According to TASK on r2SCAN geometries, P6_3mc GaN with a substitutional S_N concentration of 6.1×10²⁰ cm⁻³ (1.39% of N sites) (periodic dopants in the neutral charge state, lattice vectors of the r2SCAN-relaxed undoped host, spin-orbit effects omitted) (remark: the same calculation in HSE06 missed its lab check) has a ΔEBM (pristine host, rigid-band model, equal electron density) of 1.070 eV, a m*_opt (undoped host, rigid bands, same electron concentration) of 0.363 m_e and an unscreened plasma energy of the undoped host in the rigid-band approximation at the same electron concentration of 1.52 eV.
At the r2SCAN level, an In atom (bonded to 5 O at 2.06 to 2.30 Å) in a-InGaZnO (In:Ga:Zn = 3:2:1) (melt-quench model no. 2, without defects) (remark: such values missed their lab check, which had only other elements; a learned potential made the glass) shows a ¹¹⁵In NMR quadrupolar coupling parameter C_Q of 344 MHz and an asymmetry parameter of the nuclear quadrupole interaction of 0.12.
According to scalar-relativistic MP2, an isolated Ba⁰–Ba⁰ atom pair (zero of energy at infinitely separated atoms, lowest electronic state obtained) (remark: not checked against measurements) has an interaction energy at a separation of 0.9 Å of 535.6 eV, an interaction energy at a separation of 1 Å of 361.0 eV, an interaction energy at a separation of 1.1 Å of 254.1 eV, an interaction energy at a separation of 1.3 Å of 134.0 eV, an interaction energy at a separation of 1.4 Å of 98.57 eV and an interaction energy at a separation of 1.5 Å of 71.59 eV.
According to ωB97X-D3(BJ), gaseous Al(iPr)Cl2 (name: dichloro(isopropyl)aluminium) has an Al–C interatomic distance (central atom to ligand) of 1.939 Å, an Al–Cl interatomic distance (central atom to ligand) of 2.090 Å, a C–Al–Cl angle of 122 deg and a Cl–Al–Cl valence angle of 117 deg.
At the r2SCAN with HSE06 band edges level, the Mg_i defect in zeta-Nb2O5 (remark: a lower state may be missing) shows a ZPL energy for hole capture by the +1 charge state of 3.74 eV, a lattice relaxation energy for hole capture by the +1 charge state of 0.62 eV, a mean phonon energy Eph for capture of a hole by the +1 charge state of 83 meV, a lower limit of the Huang-Rhys parameter for hole capture at q = +1 of 7.5, a classical NMP hole-capture barrier (initial charge state +1) of 3.92 eV and an emission linewidth at 300 K for hole capture by the +1 charge state of 0.56 eV.
According to ωB97X-D3(BJ), the gas-phase reaction HfCpCl3 + Si(NH2)4 → Hf(NH2)Cl3 + Si(NH2)3(cyclo[CHCHCHCHCH]) (second reactant: a molecular model of an amino group; surface modeled: silicon nitride) has a ΔrS(298 K, 1 bar) of 62.1 J/(mol K) and a ZPE contribution to the enthalpy of reaction of -11.4 kJ/mol.
At the rev-vdW-DF2 level, the reaction Zn(Me-amd)(C2H5)* → Zn(Me-amd)* + C2H5* on Ir(111) (Me-amd: N,N'-dimethylacetamidinate) (remark: this method missed its lab check; an earlier saddle may be higher) shows a reaction barrier measured from the adsorbed reactant of 0.28 eV and an apparent activation barrier, referenced to the gas-phase reactant of -2.78 eV.
At the r2SCAN+rVV10 level, a Pca2_1 HfO2 (011) slab in vacuum (8 cation layers) (c as polar axis, both surfaces N-substituted, each with 1 × 2 N replacing 1 × 3 O per 37 Å²) (remark: not checked against measurements) shows an average metal–oxygen bond distance for O bonded to 2 cations at the negatively poled surface of 2.03 Å, an average Bader charge of O bonded to 2 cations at the negative polar face of -1.32 e, an average metal–oxygen bond distance for O bonded to 3 cations at the negatively poled surface of 2.11 Å and an average Bader charge of O bonded to 3 cations at the negative polar face of -1.32 e.
According to r2SCAN + T-matrix and Boltzmann transport, the Sn_Sb defect in zinc-blende AlSb (-1 charge state, 1 × 10²⁰ defects per cm³, excluding phonon scattering by free carriers) (remark: this method missed its lab check on dopants that give free carriers; the change in the bonds probably reaches beyond the atoms calculated) has a mean rate of pure mass-difference scattering of phonons by defects at 0.5 THz of 4.3e-05 ns⁻¹, a mean rate of pure mass-difference scattering of phonons by defects at 1 THz of 0.00089 ns⁻¹, a mean rate of pure mass-difference scattering of phonons by defects at 1.5 THz of 0.0095 ns⁻¹, a mean rate of pure mass-difference scattering of phonons by defects at 2 THz of 0.054 ns⁻¹ and a mean rate of pure mass-difference scattering of phonons by defects at 3 THz of 0.085 ns⁻¹.
At the r2SCAN level, B_Si–Al_Si in c-Si (lowest-energy configuration for each charge state) (remark: the pair may not be bound) shows a lowest eigenvalue of the elastic dipole tensor in charge state -2, with the Fermi level at the VBM (positive for lattice expansion) of -8.1 eV, a middle eigenvalue of the elastic dipole tensor, charge state -2, EF at the valence band maximum (positive for lattice expansion) of -8.1 eV and a largest principal elastic dipole component, q = -2, Fermi level referenced to and set at the VBM (positive sign for lattice dilation) of -7.2 eV.
At the LDA level, rutile TiO2 with 1 Ti replaced by Al and 1 by Ta in a supercell of 8 formula units (most stable configuration found, (101)-oriented film coherently strained on RuO2, P1 symmetry, axes of the ideal rutile cell, monodomain, 0 K, fixed strain) (remark: the same calculation in r2SCAN+rVV10 missed its lab check; for one orientation of the dopants; undoped rutile TiO2 comes out much too soft) shows a mean static dielectric constant ε0 of 98.5, a through-thickness static relative permittivity of 102, a static relative permittivity along the a axis of 120, a static dielectric constant along b of 91.9 and a c-axis static dielectric constant of 83.2.
At the HSE06 on r2SCAN geometries level, a Ga atom (bonded to 4 O; 3.06 Å from the defect) at an O vacancy holding two H (charge +2; as one H on metal and a hydroxyl; the missing O was bonded to 2 In and 1 Ga; nearest metals Ga at 1.9 Å, In at 2.1 Å, In at 2.2 Å, Ga at 3.2 Å and Ga at 3.2 Å) in a-InGaZnO (In:Ga:Zn = 1:3:2) (remark: such values missed their lab check; a learned potential made the glass) shows a ⁷¹Ga NMR quadrupolar coupling parameter C_Q of 24.1 MHz.
At the harmonic transition-state theory on rev-vdW-DF2 level, the dissociation of adsorbed Al(CH3)3Br into adsorbed Al(CH3)2Br and CH3 on the Al-terminated Al3Ti(110) surface (remark: this method missed its lab check on barriers; an adsorbate has partly split; only an estimate, as no saddle converged; further bonds break past the saddle) shows a log10 of the reverse reaction rate per site in s⁻¹ at unit coverages and 300 °C of 6.3.
At the ωB97M-V//r2SCAN+rVV10 level, MoOCl4/a-SiO2 (4.1 F nm⁻²) (non-dissociative adsorption, θ = 0.69 nm⁻²) (remark: not checked against measurements; one small patch, and a learned potential made the glass; the surface is metastable, as it has a lower form; at best metastable, as a reacted form is lower in r2SCAN+rVV10) shows an energy of adsorption, negative when adsorption is favorable of -0.78 eV.
At the r2SCAN+rVV10 level, a Br atom (bonded to 3 Mo of the surface) of reacted HBr (split into Br (on Mo) and H (on Mo)) on bare Mo(110) (coverage 0.89 per nm²) (remark: other products may be lower) shows a shortest adsorbate–surface Br–Mo distance of 2.66 Å, a length of the longest bond from bromine to surface molybdenum of 2.70 Å and a height above the topmost non-hydrogen atom of the adsorbate-free surface of 2.1 Å.
According to optB88-vdW on rev-vdW-DF2 geometries, an ordered monolayer of the alkyne C8H6 (R-C≡CH → RCC* + ½ H2, R = phenyl) on (111) face of bare copper (surface density 4.55 molecules per nm², 2 in each cell) (remark: not checked against measurements) has a reaction energy per molecule relative to the uncoated surface and gas-phase molecules (negative = favorable) of -1.15 eV.
At the ωB97M-V/C-PCM//B3LYP-D4 with no outer waters level, the aqueous equilibrium [Ag(H2O)5]⁺ + SO4²⁻ ⇌ [Ag(SO4)(H2O)3]⁻ + 2 H2O (ligand, in any protonation state: sulfate) (remark: the same calculation in ωB97M-V/SMD missed its lab check; a structure keeps a stray imaginary mode) shows a log K for binding at 25 °C of 8.9.
According to HSE06, interstitial oxygen near the interface between amorphous SiO2 and the underlying amorphous InGaZnO4 (1.1 Å from interface 2 in a-InGaZnO4, bonded to 3 In for q = +2 and to 1 Ga + 2 Zn for q = -2) (remark: one site in one model; the defect moves or rebonds away from this site) has a net spin magnetic moment in charge state +2 of 2 Bohr magnetons, a d_min of the O atom (bond to In, q = +2) of 2.068 Å, an IAO charge of the O atom, charge state +2 of -0.85 e and a largest local magnetic moment by Hirshfeld analysis, on O, charge state +2 of 0.94 Bohr magnetons.
According to RPBE//r2SCAN+rVV10, the reaction 1/2 O2(g) → O(surface) on initially clean Ru(0001) after adsorption of 5.3 O atoms per nm² (lateral cell area of 0.76 nm²) (remark: r2SCAN+rVV10 missed its lab check) has a cumulative average reaction energy up to this coverage, starting from zero of -2.45 eV and an average ΔE of reaction over the coverage range from 4.0 per nm² to the present coverage of -1.96 eV.
At the ωB97M-V//ωB97X-D3(BJ) level, gaseous Te(OMe) (name: methoxotellurium) shows a ΔE for cation relaxation from the neutral equilibrium structure of -0.12 eV and a ΔE_relax (anion, neutral geometry → anion geometry) of -0.14 eV.
At the ωB97M-V//ωB97X-D3(BJ) level, the gas-phase dissociative ionization e⁻ + Mo(PhEt)(CO)3 → Mo(CO)3 + PhEt⁺ + 2 e⁻ (PhEt: ethylbenzene) (remark: not checked against measurements) shows a thermochemical threshold at 0 K of 11.36 eV.
At the HSE06 on r2SCAN+rVV10 geometries level, perovskite CaTiO3 with 2 Hf for Ti in 8 formula units (one quasi-random cell, stress-free) (remark: not checked against measurements) shows an E_form from 0.75 perovskite-type CaTiO3 and 0.25 perovskite-type CaHfO3 of 54.2 meV per formula unit.
At the optB88-vdW//rev-vdW-DF2 level, the reaction Rh(acac)(cod)* → Rh(acac)* + cod* on Rh(211) (acac: acetylacetonate, cod: 1,5-cyclooctadiene) (remark: the same calculation in rev-vdW-DF2 missed its lab check; only an estimate, as no saddle converged) shows a reaction barrier measured from the adsorbed reactant of 1.21 eV and an apparent activation barrier, referenced to the gas-phase reactant of -1.81 eV.
At the r2SCAN+rVV10 level, atomic N adsorbed on hydroxylated hexagonal La2O3(0001), with 10.0 OH per nm² (θ = 0.83 nm⁻²) (remark: one of several forms of this termination; the surface is metastable, as it has a lower form; a bond of the surface opens) shows a net Bader charge of the adsorbate of -0.57 e, an E_vac(after adsorption) − E_vac(before adsorption) of -0.15 eV and an absolute Hirshfeld spin moment of the adsorbate of 0.55 Bohr magnetons.